Crystal	Symmetry	System	Functional	Remark	Result
tetragonal Sr2SbH	P4/nmm, No. 129	-	DFT-HSE06	doubtful: it includes the strain energy of another functional's geometry	ΔH_f -1.0 eV/atom
hexagonal NaAgLiSb	P63mc, No. 186	+1% biaxial strain in the (0001) plane	PET-OMat-S (machine-learned potential)	-	softest optical mode frequency at q = 0 (negative if unstable) 23.61 cm^-1
trigonal NaSrInF6	P312, No. 149	-	DFT-HSE06	-	softest optical mode frequency at q = 0 (negative if unstable) 81.74 cm^-1
cubic SrYIr4	F-43m, No. 216	-	DFT-r2SCAN	-	electronic DOS in a window of about ±0.2 eV centered on the Fermi energy 0.881 states/eV per atom; G_VRH 64.22 GPa; isotropic Young's modulus in the Voigt–Reuss–Hill (VRH) scheme 172.9 GPa; stiffness matrix element C11 257.4 GPa; stiffness matrix element C12 152.1 GPa; stiffness matrix element C44 73.35 GPa
LaRhGe	P-6m2	-	DFT-HSE06	-	computed band gap E_g 0.0 eV
hexagonal LaAg3Zn2	P6/mmm, No. 191	-	HSEsol	-	electronic DOS in a window of about ±0.2 eV centered on the Fermi energy 0.476 states/eV per atom
rhombohedral In2PbCl6	R3, No. 146	-	DFT-r2SCAN	-	ΔH_f -1.3 eV/atom
hexagonal LuCuSn	P63mc, No. 186	-	DFT-r2SCAN	-	ΔH_f -0.6 eV/atom